Relaxed structures from a DFT study of Si on Sn's site in free-standing monolayer SnS (puckered)

They can include metastable forms and reference structures, such as a clean host or a free molecule. Learned potentials proposed many of the starting structures, and made any amorphous part.

A slab (S50SiSn49, charge -1, net moment 1 μB), relaxed in r2SCAN+rVV10:
100
Lattice="19.7938 0 0 0 21.7673 0 0 0 19" pbc="T T F"
Sn 0.5 21.541 7.568
Sn 3.766 21.471 7.695
Sn 7.915 4.359 8.237
Sn 19.638 4.548 8.244
Sn 3.961 4.568 8.227
Sn 3.998 17.236 8.215
Sn 7.872 21.664 8.161
Sn 11.911 4.328 8.323
Sn 15.887 4.305 8.332
Sn 19.771 17.302 8.26
Sn 11.947 21.718 8.266
Sn 16.059 21.72 8.321
S 5.849 2.684 8.437
S 1.881 2.914 8.383
Sn 7.939 8.744 8.41
Sn 11.855 8.716 8.435
Sn 3.948 8.787 8.395
Sn 15.765 8.799 8.422
Sn 19.747 8.813 8.409
Sn 3.984 13.055 8.401
Sn 7.953 13.084 8.447
Sn 19.769 13.073 8.42
Sn 7.935 17.391 8.355
Sn 11.914 17.434 8.413
Sn 15.903 17.472 8.42
S 2.04 19.535 8.408
Sn 11.876 13.097 8.482
Sn 15.796 13.099 8.477
S 9.893 2.604 8.627
S 5.949 19.875 8.561
S 13.899 2.588 8.715
S 17.912 2.61 8.738
S 1.986 15.551 8.738
S 9.899 20.018 8.691
S 13.941 20.017 8.73
S 18.017 20.015 8.712
S 9.878 6.949 8.797
S 5.94 7.026 8.774
S 13.832 6.989 8.798
S 1.95 7.068 8.779
S 17.751 7.105 8.825
S 1.98 11.342 8.849
S 6.029 15.574 8.824
S 17.754 15.58 8.844
S 5.981 11.328 8.855
S 9.934 11.341 8.896
S 13.809 11.336 8.92
S 17.77 11.345 8.882
S 9.94 15.685 8.875
S 13.9 15.737 8.89
Si 1.532 1.121 9.587
S 3.576 0.468 10.147
S 7.773 0.464 10.649
S 3.998 17.739 10.742
S 11.885 0.425 10.775
S 15.973 0.411 10.832
S 7.832 4.668 10.792
S 3.93 4.79 10.78
S 15.828 4.801 10.847
S 19.724 4.877 10.804
S 0.041 17.732 10.78
Sn 5.676 2.177 10.917
S 11.854 4.718 10.859
S 7.929 9.135 10.945
S 3.966 9.16 10.931
S 19.78 9.181 10.949
S -0.001 13.496 10.947
S 3.988 13.49 10.924
S 7.913 17.886 10.88
S 15.932 17.949 10.943
S 11.893 17.96 10.918
S 11.845 9.086 10.977
S 15.785 9.171 10.968
S 7.965 13.492 10.983
S 11.895 13.547 11.013
S 15.803 13.499 11.013
Sn 2.033 19.486 10.991
Sn 9.82 2.126 11.139
Sn 5.915 19.594 11.085
Sn 13.965 2.088 11.23
Sn 17.955 19.643 11.211
Sn 9.901 19.671 11.237
Sn 18.033 2.382 11.301
Sn 9.847 6.408 11.291
Sn 1.952 6.513 11.283
Sn 5.903 6.464 11.279
Sn 13.826 6.481 11.305
Sn 17.772 6.57 11.334
Sn 1.992 15.253 11.29
Sn 13.937 19.715 11.272
S 0.502 1.144 11.424
Sn 1.983 10.901 11.374
Sn 5.955 10.878 11.375
Sn 9.898 10.854 11.409
Sn 13.796 10.867 11.432
Sn 17.777 10.895 11.402
Sn 5.969 15.226 11.355
Sn 17.814 15.244 11.369
Sn 9.91 15.28 11.394
Sn 13.867 15.287 11.406

A slab (S50SiSn49, charge -1, net moment 1 μB), relaxed in r2SCAN+rVV10:
100
Lattice="19.7938 0 0 0 21.7673 0 0 0 19" pbc="T T F"
Sn 0.492 21.538 7.57
Sn 3.754 21.464 7.682
Sn 7.91 4.356 8.229
Sn 19.635 4.545 8.233
Sn 3.956 4.562 8.217
Sn 3.995 17.23 8.21
Sn 7.865 21.653 8.155
Sn 11.904 4.324 8.318
Sn 15.877 4.304 8.325
Sn 19.764 17.293 8.257
Sn 11.944 21.711 8.264
Sn 16.055 21.713 8.318
S 5.845 2.681 8.427
S 1.876 2.909 8.375
Sn 7.934 8.741 8.402
Sn 11.85 8.715 8.431
Sn 3.944 8.785 8.386
Sn 15.76 8.799 8.418
Sn 19.741 8.812 8.402
Sn 3.98 13.053 8.396
Sn 7.949 13.083 8.444
Sn 19.764 13.07 8.417
Sn 7.93 17.389 8.353
Sn 11.907 17.43 8.414
Sn 15.893 17.462 8.421
S 2.031 19.527 8.397
Sn 11.87 13.095 8.481
Sn 15.79 13.096 8.476
S 9.888 2.599 8.622
S 5.943 19.869 8.557
S 13.893 2.585 8.711
S 17.905 2.609 8.726
S 1.98 15.546 8.735
S 9.895 20.012 8.692
S 13.937 20.01 8.731
S 18.011 20.009 8.712
S 9.873 6.946 8.79
S 5.936 7.023 8.763
S 13.827 6.988 8.793
S 1.945 7.067 8.768
S 17.746 7.104 8.817
S 1.976 11.339 8.842
S 5.977 11.326 8.849
S 6.024 15.569 8.824
S 17.748 15.573 8.845
S 9.929 11.339 8.893
S 13.802 11.332 8.919
S 17.765 11.342 8.879
S 9.934 15.681 8.876
S 13.892 15.73 8.892
Si 1.525 1.12 9.586
S 3.574 0.463 10.131
S 7.767 0.461 10.642
S 3.992 17.736 10.737
S 11.881 0.421 10.773
S 15.967 0.407 10.828
S 7.825 4.663 10.784
S 3.925 4.788 10.769
S 15.823 4.797 10.841
S 19.72 4.876 10.794
S 0.035 17.727 10.777
Sn 5.674 2.175 10.907
S 11.849 4.716 10.854
S 7.923 9.131 10.938
S 3.962 9.155 10.922
S 19.776 9.177 10.942
S 3.983 13.485 10.919
S 19.79 13.49 10.944
S 7.907 17.882 10.879
S 15.925 17.942 10.944
S 11.886 17.954 10.919
S 11.839 9.081 10.974
S 15.78 9.167 10.963
S 7.959 13.488 10.98
S 11.889 13.543 11.014
S 15.797 13.492 11.013
Sn 2.026 19.483 10.981
Sn 9.814 2.121 11.133
Sn 5.909 19.589 11.081
Sn 13.961 2.083 11.226
Sn 17.948 19.633 11.211
Sn 9.896 19.665 11.238
Sn 18.032 2.384 11.29
Sn 9.843 6.405 11.284
Sn 1.948 6.513 11.273
Sn 5.897 6.461 11.268
Sn 13.821 6.478 11.3
Sn 17.767 6.568 11.325
Sn 1.989 15.248 11.288
Sn 13.932 19.711 11.273
S 0.508 1.156 11.429
Sn 9.891 10.849 11.406
Sn 1.979 10.897 11.367
Sn 5.95 10.874 11.368
Sn 13.79 10.862 11.43
Sn 17.772 10.891 11.398
Sn 5.963 15.222 11.354
Sn 17.81 15.236 11.37
Sn 9.903 15.276 11.395
Sn 13.861 15.281 11.408

A slab (S50SiSn49, charge -2), relaxed in HSE06:
100
Lattice="19.8228 0 0 0 22.1929 0 0 0 19" pbc="T T F"
Sn 3.609 21.768 7.285
Sn 0.677 22.05 7.352
Sn 7.877 21.866 8.245
S 1.913 3.046 8.304
Sn 3.995 4.723 8.286
Sn 19.681 4.666 8.324
S 1.997 19.886 8.284
S 5.915 2.898 8.426
Sn 7.978 4.525 8.373
Sn 4.019 17.596 8.366
Sn 19.793 17.62 8.366
Sn 15.975 21.969 8.412
Sn 11.919 22.07 8.436
Sn 11.939 4.413 8.501
Sn 15.889 4.421 8.49
Sn 3.964 8.992 8.61
Sn 19.771 9.016 8.627
Sn 7.954 17.721 8.614
Sn 15.89 17.812 8.64
S 9.914 2.709 8.697
S 17.929 2.758 8.747
Sn 7.97 8.978 8.681
Sn 11.89 8.965 8.74
Sn 15.789 9.014 8.697
Sn 3.99 13.329 8.655
Sn 19.79 13.345 8.668
Sn 11.911 17.552 8.725
S 6.175 19.964 8.709
S 17.692 20.028 8.719
S 13.921 2.671 8.802
Sn 7.973 13.338 8.772
Sn 15.808 13.368 8.789
S 5.958 7.234 8.909
S 1.951 7.27 8.897
Sn 11.896 13.385 8.865
S 1.997 15.876 8.858
S 9.95 20.336 8.856
S 13.869 20.35 8.874
S 9.924 7.193 9.004
S 13.85 7.207 9.008
S 17.781 7.292 8.964
S 1.976 11.611 9.031
S 6.035 15.908 9.005
S 17.757 15.926 9.014
S 5.973 11.577 9.091
S 17.807 11.601 9.112
S 9.918 11.576 9.195
S 13.864 11.585 9.218
S 9.985 15.827 9.22
S 13.838 15.859 9.226
Si 1.631 1.163 9.397
S 3.675 0.428 9.786
S 7.722 0.478 10.667
Sn 5.567 2.097 10.812
S 3.941 4.908 10.842
Sn 2.029 19.997 10.85
S 16.017 0.386 10.881
S 11.878 0.46 10.913
S 7.872 4.816 10.927
S 19.767 4.975 10.89
S 0.069 18.162 10.852
S 3.965 18.166 10.866
S 11.875 4.816 11.033
S 15.867 4.899 11.012
S 3.944 9.348 11.144
Sn 9.773 2.134 11.176
S 7.902 9.313 11.217
S 15.857 9.348 11.24
S 0.005 9.372 11.162
S 0.009 13.828 11.172
S 3.964 13.811 11.158
S 8.001 18.139 11.162
S 15.839 18.224 11.187
S 11.901 18.283 11.19
Sn 5.99 19.882 11.205
Sn 17.881 19.933 11.219
S 0.693 1.265 11.297
Sn 14.03 2.054 11.287
Sn 18.225 2.411 11.269
S 11.879 9.319 11.285
S 7.904 13.764 11.306
S 15.887 13.783 11.323
Sn 1.98 6.61 11.367
Sn 5.912 6.566 11.38
Sn 17.817 6.665 11.441
S 11.898 13.671 11.419
Sn 1.988 15.626 11.403
Sn 9.92 19.985 11.402
Sn 13.913 20.054 11.419
Sn 9.872 6.511 11.457
Sn 13.858 6.559 11.472
Sn 1.982 11.108 11.538
Sn 5.937 15.554 11.526
Sn 17.86 15.583 11.528
Sn 5.938 11.063 11.587
Sn 17.831 11.089 11.608
Sn 9.895 11.044 11.68
Sn 13.854 11.064 11.703
Sn 9.913 15.464 11.713
Sn 13.87 15.471 11.715

A slab (S50SiSn49), relaxed in r2SCAN+rVV10:
100
Lattice="19.7938 0 0 0 21.7673 0 0 0 19" pbc="T T F"
Sn 0.006 4.511 7.496
Sn 3.954 4.51 7.495
Sn 0.079 8.626 7.511
Sn 3.881 8.626 7.51
Sn -0.001 21.738 7.483
Sn 3.96 21.737 7.482
Sn 7.917 0.081 7.65
Sn 11.878 4.35 7.631
Sn 7.937 4.383 7.596
Sn 15.82 4.381 7.599
Sn 7.882 8.667 7.636
Sn 15.872 8.667 7.637
Sn 0.001 13.007 7.623
Sn 3.959 13.007 7.623
Sn 3.974 17.358 7.612
Sn 19.78 17.358 7.613
Sn 11.878 0.013 7.654
Sn 15.838 0.082 7.653
S 1.98 6.92 7.666
Sn 11.877 8.701 7.682
Sn 11.877 13.029 7.714
Sn 7.926 13.063 7.688
Sn 15.828 13.063 7.689
Sn 7.925 17.427 7.69
Sn 15.829 17.428 7.691
Sn 11.877 17.492 7.725
S 1.98 2.656 7.768
S 5.934 2.668 7.931
S 17.821 2.667 7.937
S 1.979 20.015 7.946
S 5.906 6.892 8.036
S 17.848 6.891 8.036
S 1.98 11.272 8.042
S 1.98 15.657 8.048
S 9.906 2.621 8.065
S 13.849 2.62 8.068
S 9.886 6.965 8.083
S 13.868 6.965 8.084
S 5.969 11.334 8.067
S 9.901 11.291 8.111
S 13.853 11.29 8.111
S 17.786 11.334 8.068
S 5.961 15.656 8.088
S 9.906 15.735 8.145
S 13.848 15.736 8.145
S 17.793 15.656 8.088
S 5.9 20.105 8.074
S 9.873 20.064 8.093
S 13.881 20.064 8.094
S 17.855 20.106 8.078
Si 1.98 1.975 9.829
S 0.226 0.685 9.995
S 3.734 0.684 9.994
S 0.014 4.785 10.046
S 3.947 4.786 10.046
S 7.861 4.782 10.14
S 15.893 4.782 10.143
S 0.011 9.044 10.089
S 3.95 9.045 10.088
S 0.011 17.848 10.134
S 3.949 17.849 10.133
S 11.877 0.45 10.183
S 7.855 0.534 10.159
S 15.898 0.532 10.163
S 11.877 4.8 10.162
S 7.872 9.088 10.166
S 11.877 9.105 10.221
S 15.882 9.088 10.167
S 0.007 13.469 10.154
S 3.953 13.47 10.154
S 7.935 13.498 10.222
S 11.877 13.494 10.242
S 15.819 13.498 10.222
S 7.872 17.92 10.219
S 15.882 17.92 10.22
S 11.877 17.952 10.251
Sn 17.862 2.448 10.478
Sn 5.893 2.451 10.472
Sn 1.98 19.579 10.493
Sn 9.875 2.194 10.598
Sn 13.88 2.193 10.601
Sn 9.871 6.497 10.604
Sn 13.883 6.497 10.606
Sn 5.826 6.604 10.58
Sn 17.929 6.602 10.581
Sn 1.98 10.728 10.57
Sn 5.853 10.803 10.58
Sn 9.863 10.822 10.629
Sn 13.891 10.822 10.629
Sn 17.901 10.802 10.581
Sn 1.98 15.191 10.584
Sn 5.922 15.198 10.614
Sn 17.832 15.197 10.615
Sn 5.907 19.606 10.59
Sn 17.847 19.605 10.594
Sn 9.881 19.684 10.627
Sn 13.873 19.685 10.628
Sn 9.897 15.234 10.661
Sn 13.857 15.234 10.661
Sn 1.981 4.044 11.518

A slab (S50SiSn49), relaxed in HSE06:
100
Lattice="19.8228 0 0 0 22.1929 0 0 0 19" pbc="T T F"
Sn 0.006 4.568 7.51
Sn 3.96 4.57 7.512
Sn 0.081 8.771 7.493
Sn 3.883 8.772 7.493
Sn 0.009 22.157 7.489
Sn 3.956 22.158 7.488
Sn 7.927 0.063 7.648
Sn 15.862 0.062 7.648
Sn 11.894 4.415 7.628
Sn 7.955 4.46 7.601
Sn 15.833 4.46 7.601
S 1.982 7.081 7.623
Sn 7.883 8.805 7.632
Sn 15.906 8.805 7.632
Sn 0.003 13.248 7.617
Sn 3.962 13.248 7.617
Sn 3.977 17.685 7.613
Sn 19.811 17.684 7.613
Sn 11.894 22.189 7.648
Sn 11.894 8.855 7.672
Sn 7.936 13.298 7.675
Sn 11.894 13.252 7.695
Sn 15.851 13.298 7.675
Sn 15.855 17.75 7.682
Sn 7.933 17.75 7.682
Sn 11.894 17.817 7.715
S 1.982 2.708 7.757
S 5.951 2.744 7.884
S 17.837 2.744 7.885
S 1.982 20.432 7.913
S 9.921 2.686 8.019
S 13.867 2.686 8.019
S 5.906 7.021 7.989
S 17.882 7.021 7.989
S 9.9 7.115 8.03
S 13.888 7.116 8.03
S 1.983 11.51 7.989
S 5.976 11.574 8.014
S 17.812 11.574 8.014
S 1.983 15.98 8.005
S 5.966 15.979 8.037
S 17.822 15.979 8.038
S 5.901 20.521 8.043
S 9.887 20.471 8.035
S 13.901 20.47 8.035
S 17.886 20.52 8.043
S 9.911 11.517 8.053
S 13.877 11.517 8.053
S 9.92 16.059 8.089
S 13.868 16.058 8.089
Si 1.982 2.025 9.813
S 0.236 0.731 9.989
S 3.73 0.73 9.989
S 7.875 0.557 10.145
S 15.913 0.557 10.145
S -0.001 4.839 10.055
S 3.967 4.838 10.057
S 7.876 4.895 10.14
S 11.895 4.912 10.148
S 15.913 4.894 10.14
S 0.005 9.248 10.061
S 3.96 9.248 10.062
S 0.005 13.748 10.14
S 3.96 13.748 10.14
S 0.013 18.213 10.127
S 3.952 18.213 10.127
S 11.894 0.463 10.169
S 7.879 9.271 10.151
S 11.894 9.298 10.201
S 15.91 9.271 10.151
S 7.947 13.777 10.199
S 11.894 13.765 10.211
S 15.841 13.777 10.199
S 7.886 18.282 10.2
S 11.894 18.322 10.229
S 15.902 18.281 10.2
Sn 5.909 2.477 10.418
Sn 17.88 2.476 10.418
Sn 9.896 2.214 10.542
Sn 13.892 2.214 10.542
Sn 9.89 6.615 10.546
Sn 13.899 6.615 10.546
Sn 5.839 6.699 10.522
Sn 17.949 6.698 10.522
Sn 1.982 10.926 10.506
Sn 5.863 10.998 10.519
Sn 17.925 10.999 10.518
Sn 1.983 15.469 10.53
Sn 1.983 19.945 10.45
Sn 5.917 19.963 10.548
Sn 17.871 19.962 10.548
Sn 9.873 11.011 10.562
Sn 13.914 11.011 10.563
Sn 5.932 15.477 10.554
Sn 9.913 15.508 10.594
Sn 13.874 15.508 10.594
Sn 17.856 15.477 10.555
Sn 9.894 20.052 10.562
Sn 13.894 20.052 10.562
Sn 1.981 4.095 11.512

A slab (S50SiSn49, charge +2), relaxed in HSE06:
100
Lattice="19.8228 0 0 0 22.1929 0 0 0 19" pbc="T T F"
Sn 4.054 22.099 7.907
Sn 19.734 22.103 7.913
Sn 11.893 4.449 8.106
Sn 8.041 4.48 8.054
Sn 15.745 4.481 8.058
Sn 4.148 4.707 8.076
Sn 19.637 4.713 8.083
Sn 0 8.926 8.092
Sn 3.966 8.924 8.091
Sn 7.943 8.868 8.112
Sn 15.842 8.869 8.113
Sn 11.894 13.25 8.149
Sn 3.973 13.256 8.099
Sn 7.954 13.27 8.132
Sn 15.834 13.271 8.133
Sn 19.814 13.257 8.1
Sn 3.98 17.626 8.069
Sn 19.809 17.628 8.07
Sn 11.895 22.177 8.14
Sn 7.962 0.067 8.161
Sn 15.828 0.07 8.163
S 1.985 2.701 8.192
Sn 11.892 8.857 8.152
Sn 7.937 17.72 8.154
Sn 15.854 17.722 8.156
Sn 11.895 17.776 8.183
S 5.973 2.824 8.4
S 17.815 2.826 8.407
S 1.983 20.505 8.365
S 9.949 2.7 8.526
S 13.838 2.702 8.528
S 5.92 7.085 8.481
S 9.894 7.116 8.538
S 13.892 7.116 8.538
S 17.867 7.085 8.482
S 1.982 7.196 8.478
S 1.981 11.507 8.501
S 5.972 11.546 8.519
S 9.926 11.498 8.54
S 13.864 11.498 8.541
S 17.816 11.546 8.52
S 1.982 15.934 8.492
S 5.963 15.94 8.515
S 17.826 15.942 8.518
S 9.923 16.031 8.574
S 13.868 16.033 8.575
S 5.945 20.494 8.564
S 9.872 20.478 8.562
S 13.918 20.479 8.564
S 17.844 20.498 8.569
Si 1.984 1.545 9.863
S 0.221 0.743 10.528
S 3.749 0.741 10.524
S 0.02 4.944 10.607
S 3.942 4.941 10.601
S 7.888 4.87 10.617
S 15.896 4.875 10.622
S 11.892 4.958 10.645
S 3.982 9.326 10.629
S 7.91 9.303 10.64
S 15.877 9.302 10.641
S 19.805 9.325 10.631
S 0.003 13.72 10.632
S 3.962 13.719 10.631
S 0.027 18.183 10.59
S 3.941 18.18 10.589
S 11.893 0.449 10.67
S 7.885 0.637 10.666
S 15.9 0.64 10.669
S 11.894 9.268 10.697
S 7.949 13.748 10.665
S 11.895 13.742 10.677
S 15.84 13.749 10.666
S 7.888 18.229 10.69
S 15.901 18.23 10.693
S 11.894 18.295 10.713
Sn 6.102 2.62 10.943
Sn 17.681 2.621 10.95
Sn 1.985 19.907 10.927
Sn 1.983 6.711 11.011
Sn 5.915 6.687 11.029
Sn 17.871 6.691 11.032
Sn 1.983 11.065 11.038
Sn 1.983 15.449 11.035
Sn 5.946 15.454 11.048
Sn 17.843 15.455 11.049
Sn 9.956 2.234 11.069
Sn 13.83 2.235 11.071
Sn 9.92 6.67 11.066
Sn 13.861 6.672 11.066
Sn 9.901 11.03 11.071
Sn 13.885 11.03 11.071
Sn 5.951 11.071 11.054
Sn 17.836 11.072 11.054
Sn 9.921 15.48 11.092
Sn 13.868 15.481 11.093
Sn 5.919 19.886 11.077
Sn 17.872 19.887 11.081
Sn 9.897 20 11.09
Sn 13.892 20 11.092

A slab (S50SiSn49, charge +2), relaxed in HSE06:
100
Lattice="19.8228 0 0 0 22.1929 0 0 0 19" pbc="T T F"
S 2.281 2.119 7.65
Sn 4.07 21.84 7.775
Sn 3.899 4.195 8.011
Sn 0.039 22.169 8.048
Sn 11.845 4.382 8.226
Sn 7.987 4.524 8.186
Sn 15.65 4.485 8.21
Sn 3.97 8.961 8.238
Sn 3.982 17.617 8.228
Sn 7.978 22.023 8.215
Sn 15.903 0.02 8.331
Sn 19.533 4.915 8.315
Sn 7.912 8.864 8.273
Sn 11.863 8.934 8.324
Sn 15.745 8.947 8.282
Sn -0.002 8.961 8.279
Sn 3.965 13.295 8.311
Sn 7.943 13.316 8.347
Sn 19.81 13.302 8.319
Sn 19.801 17.649 8.273
Sn 7.973 17.684 8.338
Sn 11.917 22.109 8.299
S 6.044 2.74 8.398
Sn 11.864 13.268 8.407
Sn 15.88 13.293 8.396
Sn 11.951 17.686 8.409
Sn 15.859 17.68 8.409
S 1.96 20.365 8.401
S 17.787 2.947 8.499
S 13.805 2.639 8.649
S 9.872 2.703 8.636
S 5.861 7.116 8.604
S 17.826 7.113 8.607
S 1.999 7.205 8.582
S 6.057 20.21 8.625
S 9.92 7.189 8.686
S 13.844 7.186 8.73
S 1.946 11.543 8.696
S 17.878 11.495 8.75
S 5.981 11.575 8.711
S 13.886 11.551 8.748
S 1.97 15.92 8.683
S 5.959 15.92 8.71
S 9.949 20.315 8.71
S 9.86 11.48 8.771
S 13.918 15.892 8.834
S 17.815 15.932 8.774
S 9.997 15.956 8.807
S 13.953 20.468 8.759
S 17.92 20.523 8.81
Si 2.359 1.926 9.756
S 3.918 0.493 10.266
S 0.538 1.047 10.439
S 3.059 3.792 10.474
S 7.854 0.456 10.701
S 7.902 5.028 10.742
S 3.929 18.19 10.739
S 11.844 0.437 10.814
S 15.947 0.655 10.819
S 11.88 4.886 10.765
S 15.812 4.858 10.779
S 15.858 9.349 10.814
S 3.96 9.415 10.789
S 3.955 13.711 10.846
S 0.052 18.188 10.787
Sn 5.862 2.263 10.911
S 19.677 5.141 10.856
S 0.08 9.179 10.866
S 7.795 9.174 10.862
S 11.885 9.361 10.884
S 15.913 13.675 10.95
S 0.009 13.753 10.856
S 7.937 13.787 10.885
S 7.95 18.121 10.884
S 11.968 18.235 10.928
S 15.909 18.224 10.93
Sn 17.803 2.579 11.026
S 11.884 13.644 10.957
Sn 2.011 19.988 10.986
Sn 1.761 6.937 11.1
Sn 6.155 6.974 11.117
Sn 9.844 2.154 11.158
Sn 13.825 2.215 11.196
Sn 9.952 6.638 11.209
Sn 13.805 6.607 11.239
Sn 17.656 6.762 11.2
Sn 1.991 11.126 11.227
Sn 5.917 11.126 11.237
Sn 1.988 15.502 11.229
Sn 5.936 15.495 11.247
Sn 5.978 19.854 11.157
Sn 9.917 11.049 11.281
Sn 13.864 11.098 11.285
Sn 17.81 11.065 11.257
Sn 13.892 15.394 11.35
Sn 9.921 15.487 11.327
Sn 17.874 15.478 11.303
Sn 9.937 19.927 11.252
Sn 17.902 19.901 11.293
Sn 13.923 19.994 11.291

A slab (S50SiSn49, charge +1, net moment 1 μB), relaxed in HSE06:
100
Lattice="19.8228 0 0 0 22.1929 0 0 0 19" pbc="T T F"
Sn 0.008 22.106 7.925
Sn 3.956 22.106 7.926
Sn 7.986 4.439 8.033
Sn 15.801 4.439 8.033
Sn 4.049 4.554 8.004
Sn 19.739 4.554 8.004
Sn 7.923 0.017 8.099
Sn 15.864 0.017 8.099
Sn 11.894 4.41 8.076
Sn 11.894 8.837 8.13
Sn 3.968 8.884 8.08
Sn 7.942 8.851 8.101
Sn 15.845 8.851 8.101
Sn 19.82 8.884 8.08
Sn 3.975 13.263 8.11
Sn 7.95 13.271 8.14
Sn 15.838 13.271 8.141
Sn 19.812 13.263 8.11
Sn 3.977 17.644 8.074
Sn 19.811 17.644 8.074
Sn 7.931 17.721 8.14
Sn 15.857 17.722 8.141
Sn 11.894 22.167 8.098
S 1.982 2.707 8.209
Sn 11.894 13.265 8.156
Sn 11.894 17.768 8.167
S 5.947 2.742 8.36
S 17.841 2.742 8.36
S 1.982 7.144 8.447
S 5.938 7.102 8.449
S 17.849 7.102 8.449
S 1.982 20.4 8.372
S 9.921 2.669 8.464
S 13.866 2.669 8.464
S 9.905 7.094 8.496
S 13.883 7.094 8.496
S 1.982 11.527 8.495
S 5.969 11.537 8.511
S 9.928 11.519 8.537
S 13.86 11.519 8.537
S 17.819 11.537 8.511
S 1.982 15.935 8.485
S 5.967 15.948 8.516
S 17.821 15.948 8.516
S 5.903 20.478 8.501
S 9.88 20.457 8.51
S 13.908 20.457 8.51
S 17.885 20.478 8.502
S 9.914 16.027 8.559
S 13.874 16.027 8.559
Si 1.982 1.947 10.204
S 0.234 0.695 10.439
S 3.73 0.695 10.439
S 0.018 4.871 10.534
S 3.947 4.871 10.534
S 11.894 0.458 10.619
S 7.855 0.554 10.604
S 15.932 0.554 10.605
S 7.895 4.851 10.577
S 11.894 4.885 10.608
S 15.892 4.851 10.576
S 3.97 9.307 10.613
S 7.922 9.289 10.632
S 15.865 9.289 10.632
S 19.818 9.307 10.613
S -0.002 13.733 10.637
S 3.967 13.733 10.637
S 0.016 18.178 10.591
S 3.949 18.178 10.591
S 11.894 9.266 10.666
S 7.945 13.75 10.668
S 11.894 13.767 10.681
S 15.843 13.75 10.668
S 7.887 18.255 10.664
S 11.894 18.291 10.686
S 15.901 18.256 10.665
Sn 5.934 2.418 10.897
Sn 17.852 2.418 10.897
Sn 1.983 19.91 10.923
Sn 9.905 2.208 10.999
Sn 13.882 2.208 10.999
Sn 1.982 6.616 10.963
Sn 5.92 6.619 10.972
Sn 9.905 6.603 11.014
Sn 13.883 6.603 11.014
Sn 17.867 6.619 10.972
Sn 1.982 11.044 11.019
Sn 5.948 11.039 11.033
Sn 17.839 11.039 11.033
Sn 1.983 15.466 11.021
Sn 5.947 15.467 11.042
Sn 17.841 15.467 11.042
Sn 5.912 19.927 11.017
Sn 17.876 19.928 11.017
Sn 9.897 20.012 11.039
Sn 13.891 20.012 11.039
Sn 9.909 11.013 11.056
Sn 13.879 11.013 11.056
Sn 9.913 15.493 11.075
Sn 13.875 15.493 11.075

A slab (S50SiSn49, charge +1, net moment 1 μB), relaxed in HSE06:
100
Lattice="19.8228 0 0 0 22.1929 0 0 0 19" pbc="T T F"
Sn 4.035 8.948 7.745
Sn 19.779 8.958 7.73
Sn 4.013 22.007 7.699
Sn 0.034 4.474 7.835
Sn 15.778 8.888 7.8
Sn 4.001 13.329 7.827
Sn 19.816 13.328 7.837
Sn 15.787 4.428 7.867
Sn 11.868 8.815 7.88
Sn 7.96 8.887 7.862
Sn 7.991 13.337 7.872
Sn 15.849 13.312 7.907
Sn 11.898 13.351 7.903
Sn 3.98 17.686 7.86
Sn 19.801 17.727 7.895
Sn 7.968 17.756 7.93
Sn 11.919 0.036 8.003
Sn 0.07 0.093 7.96
Sn 15.914 0.091 8.048
Sn 11.806 4.409 7.962
Sn 7.835 4.462 8.038
S 1.981 7.258 8.025
Sn 11.952 17.793 7.998
Sn 15.887 17.793 7.995
Sn 7.94 22.172 7.995
S 2.066 2.549 8.067
S 17.784 7.185 8.115
S 5.98 7.18 8.208
S 17.855 11.532 8.227
S 1.978 11.588 8.174
S 6 11.615 8.224
S 1.962 15.984 8.247
S 1.973 20.416 8.211
S 13.83 2.687 8.343
S 17.897 2.758 8.259
S 9.895 7.101 8.31
S 13.868 7.079 8.276
S 9.956 11.591 8.283
S 13.858 11.601 8.268
S 5.977 15.988 8.273
S 17.818 16.001 8.317
S 5.97 20.355 8.301
S 9.828 2.684 8.405
S 13.941 16.036 8.364
S 9.973 16.06 8.352
S 9.911 20.455 8.351
S 13.936 20.541 8.423
S 17.922 20.583 8.484
S 5.764 2.865 8.58
Sn 3.905 4.587 9.156
Si 2.222 1.866 10.073
S 3.847 0.407 10.235
S 19.784 5.138 10.302
S 0.09 9.24 10.322
S 3.987 9.417 10.283
S 15.835 9.384 10.336
S 15.873 4.877 10.394
S 11.9 9.326 10.399
S 7.935 9.359 10.391
S 0.004 13.759 10.371
S 3.962 13.755 10.361
S 7.964 13.792 10.409
S 11.927 13.799 10.444
S 3.95 18.149 10.389
S 0.016 18.177 10.427
S 7.872 0.415 10.51
S 11.876 0.489 10.53
S 0.404 0.811 10.508
S 11.854 4.933 10.48
S 7.891 5 10.549
S 15.905 13.707 10.454
S 7.933 18.202 10.473
S 11.941 18.276 10.523
S 15.905 18.262 10.532
S 15.951 0.674 10.553
Sn 1.765 7.067 10.553
Sn 5.822 6.603 10.712
Sn 17.754 6.766 10.656
Sn 2.035 11.142 10.695
Sn 17.779 11.105 10.732
Sn 17.848 2.552 10.803
Sn 13.829 6.641 10.805
Sn 5.979 11.124 10.751
Sn 9.916 11.075 10.802
Sn 13.838 11.098 10.787
Sn 1.987 15.5 10.776
Sn 5.958 15.492 10.794
Sn 17.87 15.485 10.83
Sn 2.007 19.909 10.762
Sn 5.943 19.866 10.824
Sn 9.853 2.175 10.915
Sn 13.854 2.281 10.887
Sn 9.876 6.721 10.861
Sn 9.937 15.522 10.864
Sn 13.918 15.484 10.872
Sn 17.892 19.916 10.949
Sn 9.915 19.986 10.881
Sn 13.908 20.014 10.931
Sn 5.824 2.11 11.032
S 2.932 3.406 11.301
